First-principles data

rubidium cadmium neptunium selenide (Rb2CdNp2Se6) in #12 by HSE06 → calculated E_gap 2.0 eV